DFT results

Task: estimate the r2SCAN-D4//PBE0-D3(BJ) result for the gas-phase reaction PH2(NEt2) → PH2(NHEt) + C2H4 (remark: not checked against measurements).
Answer: activation enthalpy at 298 K (one step) 268.4 kJ/mol

Task: estimate the PBE0-D3(BJ)//ωB97X-D3(BJ) result for the gas-phase EI fragmentation TiF₃(OH) + e⁻ → [TiF₂(OH)]⁺ + F + 2e⁻ (remark: not checked against measurements).
Answer: thermochemical threshold energy at 0 K 14.22 eV

Task: estimate the PBEsol ΔSCF on r2SCAN+rVV10 geometries result for an N atom (in C4H12NOSi; bonded to 2 C and Si; accepting an H bond from O) of the adsorbed product of the step O-SiH2(NEt2)* + N2O → O-SiH(NEt2)(OH)* + N2 (earlier: SiH2(NEt2)2 binds at O-H and loses NEt2 as HNEt2) on α-cristobalite SiO2(101) with 4.9 single silanols per nm² (coverage 0.61 per nm²) (remark: not checked against measurements; the product may have lower forms).
Answer: core-level N 1s binding-energy shift (relative to N bonded to 2 C and Si in gaseous SiH2(NEt2)2) 0.46 eV

Q: What does r2SCAN+rVV10 give for a surface Ir atom (bonded to 9 Ir, and to C of the adsorbate; 0.2 Å above the adsorbate-free surface's top heavy atom) beside intact adsorbed MgCp2 on clean (111) surface of iridium (coverage = 0.98/nm2) (remark: partly dissociated, with a bond stretched by over 18%)?
A: The shortest bond length Ir-Ir is 2.73 Å, the longest bond length Ir-Ir is 2.78 Å and the bond length Ir-C (to the adsorbate) is 2.19 Å.

Q: What does transition-state theory on HSE06-D3(BJ)//r2SCAN+rVV10 give for the reaction O-H* + SnMe(NMe2)3 → O-SnMe(NMe2)2* + HNMe2 (first ligand exchange) on hydroxylated wurtzite ZnO(0001), with 5.6 bridging OH per nm² (1.08 nm² cell) (remark: r2SCAN+rVV10 missed its lab check on barriers; the polar slab has an unscreened field)?
A: The log10 of the rate constant of crossing the barrier in s⁻¹ (from the adsorbed state, 100 °C) is 9.5, the log10 of the rate constant of crossing the barrier in s⁻¹ (from the adsorbed state, 200 °C) is 10.2, the log10 of the rate constant of crossing the barrier in s⁻¹ (from the adsorbed state, 300 °C) is 10.6 and the log10 of the rate constant of crossing the barrier in s⁻¹ (from the adsorbed state, 400 °C) is 10.9.

Q: What does ωB97M-V//ωB97X-D3(BJ) give for the gas-phase ion-pair formation e⁻ + InMeCl → InMe⁺ + Cl⁻ + e⁻ (remark: not checked against measurements)?
A: The thermochemical threshold energy at 0 K is 6.59 eV.

Task: estimate the ωB97M-V/C-PCM//B3LYP-D4 with no outer waters result for the reaction of aqueous Sb(OH)₃ with NH₃ to form Sb(NH₃)(OH)₃ (remark: not checked against measurements, and ωB97M-V/SMD's mean absolute error on binding constants is 8.1 log units).
Answer: log10 of the equilibrium constant at 25 °C -0.8

Task: estimate the RPBE on r2SCAN geometries result for iridium interstitial in amorphous NbN (inserted into the largest voids, then relaxed, average over sites) (remark: the same calculation in r2SCAN missed its lab check; a learned potential made the glass; other atoms move most in some hops; the glass settled further at some sites; single hops understate the barrier to diffusion).
Answer: barrier of the easiest single hop 1.72 eV and solution energy at the easiest hop's saddle (against bulk Ir) 2.53 eV

Task: estimate the LDA result for Ruddlesden-Popper-type Ba₃Zr₂O₇ ((001) film at +2% biaxial strain, space group Cmcm, the ideal Ruddlesden-Popper cell's axes a ≤ b) (remark: not checked against measurements; its symmetry isn't settled).
Answer: lattice constant a 4.232 Å, lattice constant b 4.232 Å, lattice constant c 21.173 Å, volume per formula unit 189.62 Å³ and mean bond angle at the anions that join octahedra 173.2 degrees

Q: What does RPBE//r2SCAN+rVV10 give for the reaction RuCp2 → C10H9Ru* + H* (by C-H scission, on the surface's metal atoms; RuCp2 = bis(cyclopentadienyl)ruthenium) on Ru(0001), with a quarter layer of O in hcp hollows (2×2) (1.01 nm² cell) (remark: not checked against measurements)?
A: The reaction energy (from the separated reactants to the adsorbed products, with the surface annealed) is 0.88 eV.

Q: What does r2SCAN+rVV10 with spin–orbit coupling give for Ge_Se in free-standing monolayer 1T-PtSe₂ (remark: such values missed their lab check)?
A: The transition level above valence band (+1/0) is -0.18 eV, the transition level below conduction band (+1/0) is 1.57 eV, the transition level relative to the vacuum level (+1/0) is -5.93 eV, the transition level above valence band (0/-1) is 1.10 eV, the transition level below conduction band (0/-1) is 0.29 eV and the transition level relative to the vacuum level (0/-1) is -4.65 eV.

Q: What does r2SCAN give for the polar Pca2₁ phase of HfO₂ with 6.25 cat.% Gd and 6.25 cat.% Ta (no applied stress, one quasirandom Hf₂₈Gd₂Ta₂O₆₄ supercell, single-domain homogeneous reversal, Pbcm-mediated, O crossing from one side of the cation planes to the other) (remark: the same calculation in r2SCAN+rVV10 missed its lab check; real films switch at far lower fields)?
A: The intrinsic coercive field from the path's steepest slope (forward) is 18.7 MV/cm and the intrinsic coercive field from the path's steepest slope (backward) is 18.5 MV/cm.

Q: What does r2SCAN give for wurtzite AlN with 4.17% Nd on the cation sublattice (cell and ions relaxed to zero stress, single Al₄₆Nd₂N₄₈ SQS cell)?
A: The longitudinal sound speed along c at open circuit is 10.41 km/s.

Task: estimate the r2SCAN+rVV10 result for the reaction Si-Si + NH3 → Si-NH2 + H-Si of one molecule with one Si-Si bond in amorphous H₁₂Si₁₀₈ (a-Si:H, 10 at.% H) (one Si–Si bond (2.49 Å) chosen for a low-lying TS, with 4 Si around the attacked atom and 4 Si around the leaving atom, whose other bonds lie at 82°, 111° and 132° to it) (remark: barely checked against measurements; a learned potential made the glass; some cells of the glass have a lower form; probably about 0.2 eV too low, to judge by coupled cluster on molecules; the highest of 2 saddles).
Answer: transition-state energy (relative to the free gas and the empty glass) 0.55 eV

Task: estimate the CCSD(T)//ωB97X-D3(BJ) result for Ru(CH₂CHCHCH₂)(CO)₂ + HCl → RuH(CH₂CHCHCH₂)Cl(CO)₂ (gas phase, oxidative addition) (remark: the same calculation in ωB97M-V missed its lab check on transition metals' reaction enthalpies; a species has a lower, rearranged form; the path may end in a higher isomer of the product).
Answer: reaction enthalpy at 298 K -98.1 kJ/mol

Task: estimate the r2SCAN+rVV10 result for the polar Pca2₁ phase of Hf₀.₅Zr₀.₅O₂ with 12.5 cat.% Sc and 12.5 cat.% Nb (zero stress, single Hf₁₂Zr₁₂Sc₄Nb₄O₆₄ SQS, single domain, axis 1 ∥ long axis, axis 3 ∥ P (fluorite reference)) (remark: not checked against measurements).
Answer: piezoelectric constant d33 -2.1 pm/V, piezoelectric constant d31 -4.4 pm/V, piezoelectric constant d32 -2.7 pm/V, piezoelectric constant d15 -4.1 pm/V, piezoelectric constant d24 8.0 pm/V and piezoelectric constant d33,f of a clamped film (along c) -4.15 pm/V

Task: estimate the r2SCAN+rVV10 result for one He atom in organosilicate glass (SiCOH) with CH2 as a quarter of its bridges (modelled as Si32C16O48H32) (at one cell's lowest site, centred 2.57 Å from the nearest atom of the undisturbed glass, closest contact He to H 2.59 Å, at rest) (remark: the glass is a bond-switching model).
Answer: Bader charge of He -0.01 e, largest displacement of an atom of the glass 0.05 Å and strain energy of the glass 0.00 eV

Task: estimate the rev-vdW-DF2 result for atomic H adsorbed on Pt(111), with a quarter layer of O in fcc hollows (2×2) (adsorbate loading of 0.94 per nm²).
Answer: shortest bond from adsorbate H to surface Pt 1.56 Å

Task: estimate the HISS result for Be incorporated on the C sublattice in 4H-SiC (k configuration on the C sublattice, M(q = +3) = 1 μ_B, M(q = +2) = 0 μ_B) (remark: it has rearranged away from the named sites; a lower electronic state was found; such values missed their lab check).
Answer: emission width at 0 K (electron capture at charge +3) 0.46 eV

Q: What does RPBE ΔSCF on r2SCAN+rVV10 geometries give for a surface Rh atom (bonded to 9 Rh, and to Si of the adsorbate; level with the adsorbate-free surface's top heavy atom; one of 2 alike) beside reacted SiBr4 (split into BrSi (on Rh) and 3 × Br (on Rh)) on clean (111) surface of rhodium (coverage = 1.01/nm2) (remark: its lab check passed, but had no case like this; other products may be lower)?
A: The core-level Rh 3d5/2 binding energy (from the Fermi level, calibrated to one measured line) is 306.95 eV and the core-level Rh 3d5/2 binding-energy shift (relative to the substrate's own line) is -0.27 eV.

Q: What does RPBE give for V_RuV_Si in Ru₂Si (space group Pnma) (remark: the same calculation in r2SCAN missed its lab check on diffusion in compounds; its lowest form is 2 × Ru vacancy plus Ru on Si's site)?
A: The effective formation energy (stoichiometric crystal at 300 °C) is 3.23 eV.

Task: estimate the PBE0-D3(BJ)//ωB97X-D3(BJ) result for the reaction GeH₂F(g) + e⁻ → GeH₂⁺(g, loosely bound complex) + F(g) + 2e⁻ (remark: not checked against measurements).
Answer: thermochemical threshold energy at 0 K 13.00 eV

Task: estimate the transition-state theory on r2SCAN+rVV10 result for WCl5 adsorbed on amorphous Si₃N₄ with 4.3×10¹⁴ cm⁻² NH₂ and 4.3×10¹⁴ cm⁻² NH (surface cell area 1.16 nm², p = 10 Pa) (remark: not checked against measurements; includes a surface proton's move; one patch of a glass that a learned potential made; the slab has a lower form).
Answer: log10 of the equilibrium fractional coverage by the intact molecule, ignoring reactions (250 °C) 0.0

Q: What does r2SCAN+rVV10 give for aniline adsorbed on amorphous HfO2 with 6.7 OH per nm² (coverage 0.84 per nm², intact) (remark: one small patch, and a learned potential made the glass)?
A: The deformation energy of the surface is 0.38 eV, the deformation energy of the adsorbate is 0.08 eV, the interaction energy of the deformed adsorbate and surface is -1.83 eV and the nonlocal dispersion term of the adsorption energy is -0.57 eV.

Q: What does transition-state theory on rev-vdW-DF2//r2SCAN+rVV10 give for the reaction Si-H* + Mo(PhEt)2 → Si-Mo(PhEt)(PhEt·H)* (Mo(PhEt)2 = bis(ethylbenzene)molybdenum) on Si(100)-(2×1):H with one H per dimer atom (surface cell area 1.18 nm², p = 10 Pa) (remark: this method missed its lab check on sticking probabilities; a lower path may exist; crowded by its periodic images; the saddle may be that of another motion)?
A: The log10 of the reverse rate constant in s⁻¹ (250 °C) is 8.5.

Task: estimate the harmonic transition-state theory on RPBE//rev-vdW-DF2 result for MoO₂F(a) → MoO₂(a) + F(a) on the Mo(110) surface with a preadsorbed silicon density of 16.9 atoms/nm² (supercell area of 1.12 nm²) (remark: the surface itself rearranges; the layer rearranges into a higher form than its reference, and a lower one may exist; an adsorbed state may be short-lived; the barrier may be too high, as the path starts above the reactants' lowest state).
Answer: log10 of the forward rate constant in s⁻¹ (200 °C) 8.9, log10 of the forward rate constant in s⁻¹ (300 °C) 9.7 and log10 of the forward rate constant in s⁻¹ (400 °C) 10.2

Task: estimate the RPBE result for a N interstitial defect in LuSi (space group Cmcm) (remark: not checked against measurements).
Answer: formation energy relative to that of N's most stable site (extreme Lu-rich limit, where a native defect costs no energy) 0.72 eV, formation energy relative to that of N's most stable site (extreme Si-rich limit, where a native defect costs no energy) 0.00 eV and formation energy relative to that of N's most stable site (chemical potentials midway between their two extremes) 0.00 eV

Q: What does PBEsol give for rock salt SnAs?
A: The lattice constant a is 5.713 Å.
In experiments on SnAs (Fm-3m), a = 5.725 Å (rock salt).

Task: estimate the RPBE result for the Sc adatom on Sc-terminated C15 Al2Sc(100) (ideal cut, lowest-energy termination) (remark: the same calculation in r2SCAN missed its lab check on pure metals' adatoms; its lowest form is Sc on Al's site plus Al adatom; uses lower magnetic states in which it wasn't relaxed; this ideal face wouldn't be stable in equilibrium).
Answer: migration barrier (along the slower of two perpendicular surface axes) 1.46 eV, activation energy of diffusion, formation plus migration (along the slower of two perpendicular surface axes, stoichiometric crystal at 300 °C) 1.94 eV, migration barrier counted from the lowest metastable state on its path (along the slower of two perpendicular surface axes) 0.99 eV, migration barrier (along the faster of two perpendicular surface axes) 1.30 eV, activation energy of diffusion, formation plus migration (along the faster of two perpendicular surface axes, stoichiometric crystal at 300 °C) 1.79 eV and migration barrier counted from the lowest metastable state on its path (along the faster of two perpendicular surface axes) 0.84 eV

Q: What does B3LYP-D4/C-PCM with no outer waters give for [Cu(C₃H₆NO₃)(H₂O)₄]⁺ in aqueous solution (octahedral, doublet, ligand bound by 1 amine N and 1 carboxyl O, protonated at alcohol O; ligand, in any protonation state: L-serinate)?
A: The O-H bond length of the most positive H is 0.972 Å, the zero-point energy is 527.5 kJ/mol and the coordination number of Cu is 6.

Task: estimate the ωB97M-V//ωB97X-D3(BJ) result for the gas-phase dissociation ZnCl(iPr-amd)⁻ → ZnCl⁻ + iPr-amd (iPr-amd: N,N'-diisopropylacetamidinato) (remark: not checked against measurements).
Answer: dissociation energy at 0 K 1.79 eV

Task: estimate the transition-state theory with Eckart tunneling on CCSD(T)//ωB97X-D3(BJ) result for the gas-phase formation of BHCl₂ and SiCl(CH₃)₃ from BCl₃ and SiH(CH₃)₃ via ligand exchange (remark: not checked against measurements).
Answer: log10 of the rate constant in cm³ molecule⁻¹ s⁻¹ (100 °C, high-pressure limit) -23.8, log10 of the rate constant in cm³ molecule⁻¹ s⁻¹ (200 °C, high-pressure limit) -21.8, log10 of the rate constant in cm³ molecule⁻¹ s⁻¹ (300 °C, high-pressure limit) -20.5 and log10 of the rate constant in cm³ molecule⁻¹ s⁻¹ (400 °C, high-pressure limit) -19.5